DFT results

Within r²SCAN, RhSi15C16 [Cm, #8] is found to have a net magnetic moment μ of 0.00 Bohr magnetons per atom.

PdZr4Si [P4/mcc, #124] was studied in r²SCAN, where its enthalpy of formation equals -0.63 eV per atom.

Within r²SCAN, Bi2CoY6 [P-62m, #189] is found to have a density of 6.63 g/cm^3, an energy relative to competing phases of 17 meV/atom, a cohesive energy of the solid of 4.33 eV per atom and an electronic density of states at the Fermi level N(EF) of 0.54 per eV per atom.

Within r²SCAN, a RhNiGe2(111) slab [Pmc2_1, #26] (no spin) is found to have a surface energy γ of 1.60 J/m^2.